{"formula": "bare W(110)", "case": "reaction Mo(CO)6 → Mo(CO)5* + CO* at a full inhibitor layer of benzaldehyde (bound by benzaldehyde → C7H5O* + ½ H2; 2.0 per nm²), less one molecule per cell,, 1.48 nm² cell", "xc": "optB88-vdW//r2SCAN+rVV10", "remark": "not checked against measurements; from a constrained structure, not a true saddle", "apparent barrier (transition state vs. separated reactants) [eV]": -4.42, "ΔE‡ (from the adsorbed state) [eV]": 0.02, "ΔETS, inhibited minus uninhibited surface, each at its best site [eV]": 0.08}
{"formula": "Ru(0001) (clean surface)", "case": "reaction Ru(EtCp)(NC4H4) → Ru(EtCp)* + NC4H4* (Ru(EtCp)(NC4H4) = (ethylcyclopentadienyl)(pyrrolyl)ruthenium) at a full inhibitor layer of acetic acid (bound by AcOH → C2H3O2* + ½ H2; 7.6 per nm²), less one molecule per cell,, 1.57 nm² periodic slab model", "xc": "r2SCAN+rVV10", "remark": "not checked against measurements; a surface atom is drawn up, over an unknown barrier; an inhibitor lifts off the surface, over an unknown barrier; from a constrained structure, not a true saddle; includes a rearrangement of the surface; the inhibitors move aside, over an unknown barrier", "apparent barrier (transition state vs. separated reactants) [eV]": 6.67, "ΔE‡ (from the adsorbed state) [eV]": 7.30, "ΔETS, inhibited minus uninhibited surface, each at its best site [eV]": 10.26}
{"formula": "amorphous SiO2 surface with an OH density of 4.1 nm⁻²", "case": "reaction O-H* + MoCl5 → O-MoCl4* + HCl at a full inhibitor layer of (dimethylamino)trimethylsilane (bound by SiMe3(NMe2) + H* → SiC3H9* + C2H7N; 2.8 per nm²), less one molecule per cell,, 1.45 nm² periodic slab model", "xc": "optB88-vdW//r2SCAN+rVV10", "remark": "not checked against measurements; one patch of a glass that a learned potential made; the slab has a lower form", "apparent barrier (transition state vs. separated reactants) [eV]": 0.12, "ΔE‡ (from the adsorbed state) [eV]": 0.98, "ΔETS, inhibited minus uninhibited surface, each at its best site [eV]": 0.74, "reaction energy to the fully separated products, referenced to the separated reactants [eV]": 0.11}
{"formula": "a-Al2O3", "case": "reaction Al-O + NH3 → Al-NH2 + H-O of one molecule with one Al-O bond, at a typical 1.82 Å bond making Al–O–Al angles of 118° and 132°, target Al bonded to 5 O, leaving O to 3 Al", "xc": "r2SCAN+rVV10", "remark": "barely checked against measurements; a learned potential made the glass; other bonds change too; probably about 0.2 eV too low, to judge by coupled cluster on molecules; the search is unsure in glasses with a metal; the attacked bond doesn't fully break", "relative TS energy ΔETS (w.r.t. the gas-phase reactant and guest-free glass) [eV]": 2.48}
{"formula": "non-crystalline Si3N4 with 4.3 surface NH2 and 4.3 surface NH per square nanometer", "case": "reaction Ru(chd)(CO)3 → Ru(chd)(CO)2* + CO (Ru(chd)(CO)3 = tricarbonyl(1,3-cyclohexadiene)ruthenium) at a full inhibitor layer of acetylacetone (enol) (bound by Hacac + NH2* → C5H7O2* + NH3; 3.4 per nm²), 1.16 nm² periodic slab model", "xc": "optB88-vdW//r2SCAN+rVV10", "remark": "not checked against measurements; from a constrained structure, not a true saddle; its edge-sharing tetrahedra may be unusually reactive; one patch of a glass that a learned potential made; the slab has a lower form", "apparent barrier (transition state vs. separated reactants) [eV]": 4.83, "ΔE‡ (from the adsorbed state) [eV]": 5.62, "ΔETS, inhibited minus uninhibited surface, each at its best site [eV]": 4.20}
{"formula": "amorphous HfO2 surface with an OH density of 6.7 nm⁻²", "case": "reaction Hf(NMe2)4 → HfC8H24N4(H)* (in which the surface's O-H bond parts, with what it took from the surface in brackets; Hf(NMe2)4 = tetrakis(dimethylamido)hafnium) at a full inhibitor layer of benzenethiol (bound by PhSH + OH* → C6H5S* + H2O; 4.2 per nm²), 1.19 nm² periodic slab model", "xc": "HSE06-D3(BJ)//r2SCAN+rVV10", "remark": "not checked against measurements; an unconfirmed saddle; one patch of a glass that a learned potential made; other bonds change too", "apparent barrier (transition state vs. separated reactants) [eV]": 1.70, "ΔE‡ (from the adsorbed state) [eV]": 2.53, "ΔETS, inhibited minus uninhibited surface, each at its best site [eV]": 4.18}
{"formula": "clean TiN (100) facet", "case": "reaction Mo(NtBu)2(NMe2)2 → Mo(NtBu)2(NMe2)* + NMe2* (Mo(NtBu)2(NMe2)2 = bis(tert-butylimido)bis(dimethylamido)molybdenum) at a full inhibitor layer of aniline (bound by aniline → C6H6N* + ½ H2; 4.5 per nm²), less one molecule per cell,, 1.78 nm² periodic slab model", "xc": "optB88-vdW//r2SCAN+rVV10", "remark": "not checked against measurements; a higher saddle may lie on the way; from a constrained structure, not a true saddle; the inhibitors move aside, over an unknown barrier", "apparent barrier (transition state vs. separated reactants) [eV]": 2.16, "ΔE‡ (from the adsorbed state) [eV]": 3.18, "ΔETS, inhibited minus uninhibited surface, each at its best site [eV]": 4.78}
{"formula": "hydroxylated monoclinic ZrO2(-111), with 2.3 terminal OH, 2.3 bridging OH and 2.3 H2O per nm²", "case": "reaction O-H* + GaMe3 → O-GaMe2* + CH4 (first ligand exchange), 1.33 nm² cell", "xc": "rev-vdW-DF2//r2SCAN+rVV10", "remark": "r2SCAN+rVV10 missed its lab check on barriers", "apparent activation energy (TS relative to the separated reactants) [eV]": -0.16, "reverse activation energy from the adsorbed products [eV]": 1.89}
{"formula": "Mo(110) (clean surface)", "case": "reaction MoCl5 → MoCl4* + Cl* at a full inhibitor layer of phenol (bound by phenol → C6H5O* + ½ H2; 2.6 per nm²), 1.54 nm² periodic slab model", "xc": "rev-vdW-DF2//r2SCAN+rVV10", "remark": "not checked against measurements", "apparent barrier (transition state vs. separated reactants) [eV]": -0.57, "final-state energy with products adsorbed, relative to reactants at infinite separation [eV]": -0.64}
{"formula": "Cu(111) (clean surface)", "case": "reaction [C4H9S]* + Ta(NMe2)5 → NMe2* + [C4H9S]Ta(NMe2)4 (Ta(NMe2)5 = pentakis(dimethylamido)tantalum) at a full inhibitor layer of butanethiol (bound by BuSH → C4H9S* + ½ H2; 6.1 per nm²), less one molecule per cell,, 1.48 nm² periodic slab model", "xc": "rev-vdW-DF2//r2SCAN+rVV10", "remark": "not checked against measurements; a surface atom is drawn up, over an unknown barrier; an inhibitor lifts off the surface, over an unknown barrier; includes a rearrangement of the surface; the top may be a constrained point on the way into the layer", "apparent barrier (transition state vs. separated reactants) [eV]": 2.16}